Computed values

According to ωB97M-V//ωB97X-D3(BJ), gaseous GaMe2(Me-amd) (name: (N,N'-dimethylacetamidinato)dimethylgallium) has a N 2p share of the orbital emptied by vertical ionization of 87 %, a H 1s share of the orbital emptied by vertical ionization of 10 % and a root-mean-square radius of the orbital emptied by vertical ionization of 1.8 Å.
According to rev-vdW-DF2//r2SCAN+rVV10, the removal of one surface atom as Ni(g) on nickel (111) surface, bare before adsorption, with 14.4 × 10¹⁴ H atoms/cm² adsorbed (0.62 nm² surface cell) (remark: not checked against measurements; an upper bound; its electronic state is in doubt) has a removal energy (at the easiest site found, with any ligands taken from the surface) of 5.90 eV.
At the DD-PBE0 level, H_i in a-In-Ga-Zn-O (In:Ga:Zn = 1:4:1) (remark: a learned potential made the glass; not checked against measurements; leaves out levels buried in the valence band; some of its traps are shallow in r2SCAN, and may ionise in a larger cell) shows a standard deviation over sites of the filled Kohn-Sham defect level (charge -1, as a hydroxyl beside two trapped electrons) of 0.41 eV.
According to r2SCAN+rVV10, pseudomorphic zinc on a single layer of WSe₂ (1-monolayer film) has a work function of 3.91 eV, a shortest distance from the first layer to substrate Se of 3.39 Å, a Bader charge per atom of the first layer of 0.05 e and a magnitude of the top layer's Hirshfeld spin moment per atom of 0.00 μB.
At the r2SCAN+rVV10//rev-vdW-DF2 level, MoO₂(C₂H₅)Cl* → MoO₂(C₂H₄)Cl* + H* on Mo(110) (remark: the same calculation in rev-vdW-DF2 missed its lab check) shows an activation barrier from the adsorbed reactant of 0.71 eV.
At the B3LYP-D4/C-PCM with no outer waters level, aqueous [WOF6]²⁻ (pentagonal bipyramidal, singlet) shows a shortest bond length from W to F of 1.976 Å, a longest bond length from W to F of 2.008 Å and a bond length from W to oxo of 1.726 Å.
At the DFT (LDA) level, SrZrO₃ with the perovskite structure (epitaxial (111) film, in-plane biaxial strain of 0%, orthorhombic Pnma) (remark: not checked against measurements) shows a strain energy relative to the stress-free cell of 0.8 meV per formula unit and a mean in-plane stress (positive if tensile) of 0.5 GPa.
According to rev-vdW-DF2, CCCC(ads) on NiSi₂(111) with Si termination (remark: the surface itself rearranges) has a net Bader charge on the adsorbate of -3.56 e, a work function change on adsorption (one adsorbate per 1.15 nm²) of 0.05 eV and a highest harmonic wavenumber of the adsorbate of 1448 cm-1.